[r²SCAN] titanium indium nitride Ti2In2N (P63/mmc): mass per unit volume = 6.85 g/cm^3, formation energy ΔEcp relative to the most competing phases = 32 meV per atom, crystal binding energy relative to isolated atoms = 4.73 eV per atom, D(EF) = 0.57 per eV per atom
[r2SCAN+rVV10] cesium gold phosphide CsAuP (Cmce): mass per unit volume = 6.64 g/cm^3, formation energy ΔEcp relative to the most competing phases = -34 meV per atom, crystal binding energy relative to isolated atoms = 3.30 eV per atom
[r²SCAN] Sc-Pt-Ga compound Sc4Pt3Ga (R-3m): mass per unit volume = 9.62 g/cm^3, formation energy ΔEcp relative to the most competing phases = 28 meV per atom, crystal binding energy relative to isolated atoms = 5.65 eV per atom, D(EF) = 0.52 per eV per atom
[r²SCAN] Pr-Mg compound PrMg5 (P6/mmm): mass per unit volume = 2.83 g/cm^3, formation energy ΔEcp relative to the most competing phases = 45 meV per atom, D(EF) = 0.68 per eV per atom
[r2SCAN+rVV10] zirconium nitride Zr4N (Cmce): mass per unit volume = 6.49 g/cm^3, formation energy ΔEcp relative to the most competing phases = 2 meV per atom, crystal binding energy relative to isolated atoms = 6.58 eV per atom, D(EF) = 0.56 per eV per atom
[r2SCAN+rVV10] Ag2In2TeS3 (C2): mass per unit volume = 5.29 g/cm^3, formation energy ΔEcp relative to the most competing phases = 41 meV per atom, crystal binding energy relative to isolated atoms = 3.38 eV per atom
[r²SCAN] scandium aluminum germanide ScAlGe (Cmcm): mass per unit volume = 4.48 g/cm^3, formation energy ΔEcp relative to the most competing phases = -23 meV per atom, crystal binding energy relative to isolated atoms = 4.47 eV per atom, D(EF) = 0.31 per eV per atom
[r2SCAN+rVV10] AgIn2AsSe2 (I-4m2): mass per unit volume = 5.68 g/cm^3, formation energy ΔEcp relative to the most competing phases = 15 meV per atom, crystal binding energy relative to isolated atoms = 3.26 eV per atom
[r²SCAN] Ag-Zn-Al compound Ag4Zn3Al2 (P-1): mass per unit volume = 8.02 g/cm^3, formation energy ΔEcp relative to the most competing phases = 12 meV per atom, crystal binding energy relative to isolated atoms = 2.60 eV per atom, D(EF) = 0.21 per eV per atom
[r²SCAN] rhodium oxide RhO2 (Pa-3): mass per unit volume = 7.89 g/cm^3, formation energy ΔEcp relative to the most competing phases = 56 meV per atom, crystal binding energy relative to isolated atoms = 4.59 eV per atom, D(EF) = 0.33 per eV per atom; vs measured: RhO2 (P42/mnm): density = 7.2 g/cm³
[r²SCAN] ordered Mg0.5Cd0.5O (R-3m): mass per unit volume = 6.27 g/cm^3, formation energy ΔEcp relative to the most competing phases = 59 meV per atom, crystal binding energy relative to isolated atoms = 4.17 eV per atom
[r2SCAN+rVV10] bismuth platinum telluride BiPt2Te3 (P3m1): mass per unit volume = 10.76 g/cm^3, formation energy ΔEcp relative to the most competing phases = 0 meV per atom, crystal binding energy relative to isolated atoms = 4.11 eV per atom, D(EF) = 0.268 per eV per atom